Compound & Symmetry & Theory & Result \\
\hline
trigonal Bi1 F6 In1 Zn1 & P312 & DFT (r2SCAN) & magnitude of CQ(Zn) 2.34 MHz; highest ν_NQR(Zn) 0.701 MHz; indium electric field gradient (Vzz) -0.72 ×10²¹ V/m²; asymmetry parameter η of the In EFG tensor 0.00; magnitude of CQ(In) 13.5 MHz; highest ν_NQR(In) 2.25 MHz \\
monoclinic Ag1 Cl8 Mn1 Pb2 & P2/m & r2SCAN+U+rVV10 & magnitude of CQ(Mn) 8.07 MHz; highest ν_NQR(Mn) 2.21 MHz \\